formula, space group, functional, result
HfZr2Co2, P4/mbm, DFT-r2SCAN, mean Bader charge (Hf) 0.71 e; mean Bader charge (Zr) 1.25 e; mean Bader charge (Co) -1.61 e
FrAuBr3, I4/mmm, r2SCAN+rVV10, mean Bader charge (Fr) 0.87 e; mean Bader charge (Au) 0.38 e; mean Bader charge (Br) -0.42 e
C9H14AgN5S3, P63/m, r2SCAN+rVV10, mean Bader charge (Ag) 0.50 e; mean Bader charge (C) 0.35 e; mean Bader charge (N) -1.25 e; mean Bader charge (H) 0.16 e; mean Bader charge (S) 0.14 e
Mn5V4O12, C2/c, r2SCAN+U, mean Bader charge (Mn) 1.62 e; mean Bader charge (V) 1.94 e; mean Bader charge (O) -1.32 e
ordered Hg0.2Cd0.8Po, R3m, r2SCAN+rVV10, mean Bader charge (Hg) 0.05 e; mean Bader charge (Cd) 0.49 e; mean Bader charge (Po) -0.40 e
La6NiRh2, P21/c, DFT-r2SCAN, mean Bader charge (La) 0.88 e; mean Bader charge (Ni) -1.47 e; mean Bader charge (Rh) -1.91 e
ZnIn3, Pnma, DFT-r2SCAN, mean Bader charge (Zn) -0.18 e; mean Bader charge (In) 0.06 e
K2SrCdF6, P21/c, DFT-r2SCAN, mean Bader charge (K) 0.89 e; mean Bader charge (Sr) 1.70 e; mean Bader charge (Cd) 1.49 e; mean Bader charge (F) -0.83 e
Cs3Cu2Cl7, Ccce, r2SCAN+U+rVV10, mean Bader charge (Cs) 0.87 e; mean Bader charge (Cu) 0.99 e; mean Bader charge (Cl) -0.65 e
ordered Sr0.5Ca0.5O, R-3m, DFT-r2SCAN, mean Bader charge (Sr) 1.51 e; mean Bader charge (Ca) 1.54 e; mean Bader charge (O) -1.53 e
Sc4Ir3Al16, P4/mmm, DFT-r2SCAN, mean Bader charge (Sc) 1.40 e; mean Bader charge (Ir) -4.92 e; mean Bader charge (Al) 0.57 e
CaVAsO6, P-31c, DFT-r2SCAN, mean Bader charge (Ca) 1.68 e; mean Bader charge (V) 2.38 e; mean Bader charge (As) 2.90 e; mean Bader charge (O) -1.16 e
Pd6Au5Al, Cmmm, DFT-r2SCAN, mean Bader charge (Pd) -0.18 e; mean Bader charge (Au) -0.15 e; mean Bader charge (Al) 1.83 e
orthorhombic CoP, -, DFT-r2SCAN, mean Bader charge (Co) 0.25 e; mean Bader charge (P) -0.25 e
BaMgRuP, P4/nmm, r2SCAN+rVV10, mean Bader charge (Ba) 1.19 e; mean Bader charge (Mg) -0.33 e; mean Bader charge (Ru) -0.16 e; mean Bader charge (P) -0.70 e
Cu5F8, C2/m, r2SCAN+U, mean Bader charge (Cu) 1.17 e; mean Bader charge (F) -0.73 e